| Crystal | Space group | Theory | Average volume per atom [Å³ per atom] |
|---|---|---|---|
| β-Mn-type Pd3Ag2S | - | DFT (PBEsol) | 15.5 |
| NaP3O8 | C2/m | DFT (r2SCAN) | 10.9 |
| HfIr2Ga | Fmmm | PET-OMat-S (machine-learned potential) | 15.9 |
| Nb3TaVN5 | Cm | DFT (PBEsol) | 10.2 |
| Sc2Pd2Ge3 | Cmcm | PET-MAD-S 1.6 (machine-learned potential) | 17.5 |
| Zn2VO4 | C2/m | PET-OMat-S (machine-learned potential) | 11.9 |
| K2CuSb | Cmcm | DFT (r2SCAN) | 32.5 |
| Ga6PAs2Sb3 | Cm | DFT (r2SCAN) | 25.2 |
| MgCu2SiS3Se | Cm | DFT (r2SCAN) | 19.3 |
| LiAuS2 | C2/m | DFT (PBEsol) | 19.0 |
| SrMg5Se2S4 | C2 | hybrid DFT (HSE06) | 20.1 |
| Ta2RuN3 | P-62m | r²SCAN+SOC | 11.0 |